DFT results

At the rev-vdW-DF2 level, the reaction TiBr4* → TiBr3* + Br* on Si-terminated C54-TiSi2(111) precovered with 8.8 Br per nm² (in-plane cell area 1.36 nm²) (remark: the layer has a lower arrangement that the search missed; the barrier may be too high, as the path starts above the reactants' lowest state; the surface itself rearranges; the layer rearranges into a higher form than its reference, and a lower one may exist; the search may have missed a lower arrangement of the layer; may include a further rebuilding of the surface; the layer is metastable; DFT didn't follow the whole path) shows a length of the breaking Ti-Br bond in the transition state of 2.45 angstrom, a magnitude of the TS imaginary frequency with the slab atoms held fixed of 33 cm^-1, a Q_ads^TS (Bader, net) of -0.15 e and a ZPE(TS) − ZPE(reactant state) of -0.01 eV.